First-principles data

According to PBEsol, diffusion of fluorine along the Σ3 (111)[1-10] symmetrical tilt grain boundary in face-centered cubic rhodium (remark: the same calculation in r2SCAN missed its lab check) has a ΔE<sub>seg</sub> (reference: most stable solute site in bulk Rh, negative = segregation favored) of -0.17 eV.